crystal, symmetry, system, method, result
Zr2S2SeTe, P3m1, -, DFT-LDA, density of states within about 0.2 eV of the Fermi level 0.229 states/eV per atom
Nb2MoZn, P4/mmm, -0.75% uniaxial strain along [110], HSE, "density of states within about 0.2 eV of the Fermi level 0.313 states/eV per atom; energy relative to the unstrained cell 0.591 meV/atom; uniaxial stress, positive in tension -1.657 GPa"